{"compound": "clean Mo(110)", "system": "surface Mo atom (bonded to 10 Mo, and to Mo and Cl of the adsorbate; level with the adsorbate-free surface's top heavy atom; one of 3 alike) beside the adsorbed product of the step MoCl4* → MoCl3* + Cl* (earlier: MoCl5 dissociates at its bond to Cl), coverage 0.89 × 10¹⁴ cm⁻²", "method": "PBEsol ΔSCF on r2SCAN+rVV10 geometries", "remark": "its lab check passed, but had no case like this; the product may have lower forms", "Mo 3d5/2 core-level binding energy (CLBE, Fermi-level reference, aligned to one measured peak) [eV]": 227.76, "Mo 3d5/2 binding energy shift relative to the substrate peak [eV]": -0.14}